Simulation summary

OH-terminated a-SiO2, 4.1 OH/nm², etch step (*O)3Si(OH) + HF(g) + H2O(g) → (*O)3SiF + H2O(g) + H2O(g) (HF replacing OH, with H2O as the proton's relay), starting geometry around one Si atom: Si-O bonds of 1.59, 1.61, 1.64 and 1.65 Å, in a cell of 1.45 nm²
functional: RPBE//r2SCAN+rVV10
remark: r2SCAN+rVV10 missed its lab check on barriers; one patch of a glass that a learned potential made; one site of one small amorphous model; the surface is metastable, as it has a lower form
activation barrier relative to the adsorbed state: 1.38 eV
relative energy of the transition state, with the separated reactants as zero: 0.62 eV
reverse activation energy from an intermediate: 0.83 eV

organosilicate glass (SiCOH) with two methyl groups to three Si (modelled as Si27C18O45H54), reaction Si-CH3 + H2S → Si-SH + CH4 of one molecule with one Si-CH3 bond, at the bond with the lowest transition state found
functional: rev-vdW-DF2 on r2SCAN+rVV10 geometries
remark: barely checked against measurements; the glass is a bond-switching model; probably about 0.2 eV too low, to judge by coupled cluster on molecules
transition-state energy above the molecule's lowest state beside the bond: 2.08 eV

clean Si(111)-(2×2) with adatoms, reaction PH3(g) → PH2* + H* (dissociative adsorption; PH2 goes to the Si rest atom and H to the Si adatom) at an adatom and the nearest rest atom (bare Si and bare Si), 1.54 nm² surface cell
functional: r2SCAN+rVV10
remark: this method missed its lab check on barriers; the path was followed in a higher electronic state; the surface has already gained unpaired spins
activation barrier relative to the adsorbed state: 0.22 eV

Mo(110) with 3.6×10¹⁴ Cl/cm² on its terrace, etch step *MoCl2 + *Cl → MoCl3(g) (the Mo is an adatom, and takes Cl from the terrace), 1.12 nm² surface cell
functional: rev-vdW-DF2//r2SCAN+rVV10
remark: not checked against measurements; a higher saddle may lie on the way; other bonds change too
activation energy: 1.20 eV
reverse reaction barrier with the products still adsorbed: 0.07 eV

hydroxylated monoclinic HfO2(001) with 7.6 bridging OH/nm², reaction O-H* + (O)2HfCl2* → (O)3HfCl* + HCl (later ligand exchange; following O-H* + HfCl4 → O-HfCl3* + HCl and then O-H* + O-HfCl3* → (O)2HfCl2* + HCl; the grafted Hf is bonded to three O of the surface; one surface proton has also moved), 1.06 nm² surface cell
functional: HSE06-D3(BJ)//r2SCAN+rVV10
remark: r2SCAN+rVV10 missed its lab check on barriers; may be largely strain; the saddle may be that of another motion
activation energy: 1.51 eV
reverse activation energy from an intermediate: 0.47 eV
effective energy barrier including the desorption step (largest climb from any state to any later state): 1.85 eV

clean Si(001)-2x1, reaction Si2H6(g) → Si2H5* + H* (dissociative adsorption) at the two atoms of one dimer (bare Ge and bare Ge), 2.36 nm² surface cell
functional: HSE06-D3(BJ)//r2SCAN+rVV10
remark: r2SCAN+rVV10 missed its lab check on barriers
activation barrier relative to the adsorbed state: 0.62 eV
ΔE‡ measured from the infinitely separated reactants: -0.19 eV
activation energy of the reverse reaction: 1.89 eV
effective energy barrier (largest climb from any state to any later state on the path): 0.62 eV

clean W(110) surface, reaction C7H5O* + H2 → benzaldehyde + H* at a full inhibitor layer of benzaldehyde (bound by benzaldehyde → C7H5O* + ½ H2; 2.0 per nm²), 1.48 nm² supercell
functional: rev-vdW-DF2//r2SCAN+rVV10
remark: r2SCAN+rVV10 missed its lab check on layers' densities and losses; a lower path may exist
activation energy from the adsorbed state: 0.62 eV
transition-state level, with the zero of energy at the separated reactants: 0.58 eV
largest barrier from a minimum on the path itself: 0.87 eV

amorphous Al2O3 with 7.2 OH per nm², reaction C5H7O2* + H2 → Hacac + H* at a full inhibitor layer of acetylacetone (enol) (bound by Hacac + OH* → C5H7O2* + H2O; 3.6 per nm²), 1.11 nm² cell
functional: HSE06-D3(BJ)//r2SCAN+rVV10
remark: r2SCAN+rVV10 missed its lab check on layers' densities and losses; one patch of a glass that a learned potential made; the slab has a lower form
activation energy from the adsorbed state: 1.73 eV
transition-state level, with the zero of energy at the separated reactants: 1.57 eV
ΔE_r for forming the adsorbed products from the non-interacting reactants: 1.56 eV
reaction energy from the separated reactants to the separated products: 1.83 eV
energy cost of desorbing the volatile by-product: 0.27 eV